An In atom occupying a Cd lattice site (In_{Cd}) in CdO in Fm3̄m (1 of 16 replaced) was studied in LDA, where its lattice constant a equals 4.649 Å, its mean distance from the doped site to its 6 nearest neighbours equals 2.204 Å and its change in volume per atom equals 0.552 %.